At the r²SCAN level, CsPdAlF₆ in No. 62 shows a first-neighbor distance r(Al–F) of 1.80 Å, a first-neighbor distance r(Pd–F) of 2.14 Å and a first-neighbor distance r(Cs–F) of 3.00 Å.
At the r²SCAN level, CaPtAl2 in R3m shows a density of states at the Fermi energy including spin-orbit interaction of 0.39 per eV per atom and an atomization energy per atom with SOC of 4.45 eV atom⁻¹.
According to r2SCAN+rVV10, SnTe₂S₆ in No. 12 has a formation energy from the elements of -0.1 eV atom⁻¹.
At the r²SCAN level, Mg₂IrGa₃ in No. 194 shows a number of electrons in occupied 5d states per Ir atom of 8.3, a centre of gravity of the occupied Ir 5d states with respect to the Fermi energy of -2.86 eV, a number of electrons in occupied 4s states per Ga atom of 1.1, a centre of gravity of the occupied Ga 4s states with respect to the Fermi energy of -7.08 eV, a number of electrons in occupied 4p states per Ga atom of 2.7 and a centre of gravity of the occupied Ga 4p states with respect to the Fermi energy of -4.00 eV.
According to r²SCAN, CrCo₂Ir in No. 38 has an absolute local spin moment on Ir including SOC of 0.47 μB and a net spin magnetisation including spin-orbit coupling of 0.94 μB per formula unit.
According to r²SCAN, BaAg3In2 in Cmcm has an orbital-resolved DOS at EF for Ba 5d (eV⁻¹ per Ba atom) of 0.91, an orbital-resolved DOS at EF for Ag 4d (eV⁻¹ per Ag atom) of 0.058, an orbital-resolved DOS at EF for In 5s (eV⁻¹ per In atom) of 0.073 and an orbital-resolved DOS at EF for In 5p (eV⁻¹ per In atom) of 0.62.
At the HSE level, HfTeS in No. 156 shows a calculated Eg of 0.3 eV.
At the r²SCAN level, Zr₄Ti₂Ga₃C₃ in No. 15 shows a principal component of the electric field gradient at the titanium site of 1.48 ×10²¹ V/m², an EFG asymmetry parameter η at the Ti site of 0.04, a Ti quadrupolar coupling magnitude of 8.81 MHz and a highest zero-field quadrupole resonance frequency of the Ti nuclei of 1.89 MHz.
At the r²SCAN level, BaFeSi₃ in No. 107 shows a real part of the relative permittivity at 633 nm of 1.5 and an absorptive part ε2 of the complex permittivity for 633 nm light of 15.
At the r2SCAN+U+rVV10 level, Cs₂VCl₄F₂ in No. 12 shows a mean atoms-in-molecules (AIM) basin volume for Cs of 35.3 Å^3, a mean atoms-in-molecules (AIM) basin volume for V of 7.7 Å^3, a mean atoms-in-molecules (AIM) basin volume for Cl of 30.0 Å^3 and a mean atoms-in-molecules (AIM) basin volume for F of 16.3 Å^3.
At the r²SCAN level, AcOs₂Si₂ in No. 139 shows a dip position in the reflection spectrum of 620 nm and a R_min at the reflectivity dip of 35 %.
At the r²SCAN level, TlLaCr2O8 in P4/nnc shows a mean atoms-in-molecules (AIM) basin volume for Tl of 30.3 Å^3, a mean atoms-in-molecules (AIM) basin volume for La of 18.0 Å^3, a mean atoms-in-molecules (AIM) basin volume for Cr of 7.0 Å^3 and a mean atoms-in-molecules (AIM) basin volume for O of 15.2 Å^3.
According to r2SCAN shifted to the HSE06 gap, Cs₂RbOsO₄ in No. 5 has a b-axis refractive index at 589 nm of 1.83, a principal refractive index at 589 nm (axis inclined 16° to c) of 2.06 and a real part of the refractive index at 589 nm with the electric field 60° off the a axis of 2.09.
At the r²SCAN level, CaGaAlS₄ in No. 63 shows a pressure coefficient of the band gap dE_g/dP of -17.2 meV/GPa, a calculated hydrostatic deformation potential of the gap (dE_g/dlnV) of 1.03 eV, a calculated direct band gap deformation potential ∂Eg,dir/∂ln V of 0.97 eV and a modulus of hydrostatic compression of 59.7 GPa.
At the r²SCAN level, Cs₂MgSn in No. 63 shows a second-order elastic constant C44 of 11.3 GPa, a second-order elastic constant C55 of 3.3 GPa and a second-order elastic constant C66 of 2.2 GPa.
According to r²SCAN, Sr4InSn3 in Pmm2 has an orbital-resolved DOS at EF for Sr 4d (eV⁻¹ per Sr atom) of 0.25, an orbital-resolved DOS at EF for In 5s (eV⁻¹ per In atom) of 0.013, an orbital-resolved DOS at EF for In 5p (eV⁻¹ per In atom) of 0.41, an orbital-resolved DOS at EF for Sn 5s (eV⁻¹ per Sn atom) of 0.012 and an orbital-resolved DOS at EF for Sn 5p (eV⁻¹ per Sn atom) of 0.16.
At the r²SCAN level, Ba₆In₅ in No. 71 shows an average Ba Bader charge of 1.09 e and an average In Bader charge of -1.31 e.
According to r²SCAN, CaLa₃In₁₂ in No. 123 has a real part of the relative permittivity at 633 nm of -22 and an absorptive part ε2 of the complex permittivity for 633 nm light of 22.
According to r²SCAN, AgZnAl₂ in No. 166 has an average Ag Bader charge of -0.84 e, an average Zn Bader charge of -0.66 e and an average Al Bader charge of 0.75 e.
At the r2SCAN shifted to the HSE06 gap level, Na₂CdSiO₄ in No. 82 shows a direct absorption edge (α = 1 μm⁻¹) of 4.64 eV, a calculated absorption threshold measured from the band-gap energy of 0.53 eV, a direct absorption edge (α = 10 μm⁻¹) of 5.25 eV, a coefficient of direct absorption for 589 nm light of 0.00 per μm and an ideal solar cell efficiency for a 0.5 μm thick absorber with direct absorption only of 0.0 %.
At the r2SCAN+rVV10 level, KEuPSe₄ in No. 11 shows an average K Bader charge of 0.83 e, an average Eu Bader charge of 1.50 e, an average P Bader charge of 0.53 e and an average Se Bader charge of -0.72 e.
At the r2SCAN+rVV10 level, NaP₂Po in No. 11 shows an average Na Bader charge of 0.85 e, an average P Bader charge of -0.20 e and an average Po Bader charge of -0.45 e.
At the r²SCAN level, Mg₅Sn₂ in No. 63 shows a formation energy from the elements of -0.1 eV atom⁻¹.
According to r²SCAN, fergusonite LaNbO₄ has a bulk modulus of 103 GPa. In experiments on LaNbO4 (C2/c), the bulk modulus is 111 GPa.